{"formula": "KCrS2", "sg": "P-3m1, no. 164", "case": "(10-10)-oriented surface, 9.3 Å thick film", "xc": "HSE", "surface energy per unit area [J m-2]": 0.47}
{"formula": "Zn5S2SeTe2", "sg": "Cm", "case": "neutral S vacancy (site 1 of 2), 30-atom cell, from the pure elements", "xc": "HSE", "formation energy E_f [eV]": 3.80}
{"formula": "Ir2MnTe6", "sg": "C2/m, no. 12", "xc": "GGA-PBEsol", "lowest zone-centre optic mode frequency (negative when imaginary) [cm^-1]": 63.49}
{"formula": "ordered In0.5Ga0.5P0.5Sb0.5", "sg": "Pmm2, no. 25", "case": "(100)-oriented surface, 18.9 Å thick film", "xc": "GGA-PBEsol", "calculated minimum direct band gap [eV]": 0.315}